DFT results

## Bi2SSeTe, two-dimensional (2D) nanosheet
LDA results
remark: doubtful
E_vac − E_VBM: 6.37 eV

## CdZnW2O8 (P2, monoclinic), ε_biax = +3% in the (010) plane, all other strains zero
GGA-PBEsol results
strain energy: 20.12 meV/atom
mean in-plane normal stress in the tension-positive convention: 8.883 GPa

## AsSbSTe2, two-dimensional (2D) nanosheet, ε_biax = +3% in plane
GGA-PBEsol results
remark: doubtful
E_vac − E_VBM: 5.93 eV

## Zn2SeTe (R3m, rhombohedral), ε_biax = -1% in the (0001) plane
GGA-PBEsol results
strain energy: 2.159 meV/atom
mean in-plane normal stress in the tension-positive convention: -1.183 GPa

## Ni6BSi2 (P-62m, hexagonal), ε_biax = +0.5% in the (0001) plane
PBE+D2 results
calculated band gap: 0.00 eV

## RbAu (Pm-3m, cubic)
PBE+SOC results
calculated band gap: 0.37 eV

## CdMgAl4O8 (F-43m, cubic)
GGA-PBE results
volume: 10.3 Å³ per atom

## Ge5S2SeTe2 (I4mm, tetragonal)
GGA-PBE results
directionally averaged hole effective mass (harmonic mean): 0.163 mₑ